First-principles data

| formula | space group | method | hot-electron lifetime at 2 eV (G0W0) [fs] | mean free path for inelastic scattering of 2 eV electrons at the G0W0 level [nm] | mean free path for inelastic scattering of 5 eV electrons at the G0W0 level [nm] | G0W0 quasiparticle lifetime of holes 2 eV below the Fermi level [fs] | inelastic scattering length of holes at 2 eV in the G0W0 approximation [nm] |
|---|---|---|---|---|---|---|---|
| ZrIr | Cmcm, orthorhombic | G₀W₀@r2SCAN | 9.8 | 2.9 | 0.7 | 10.0 | 3.1 |
| Ti4Rh3 | R-3 | G₀W₀@r2SCAN | 2.4 | 0.6 | 0.6 | 6.4 | 2.1 |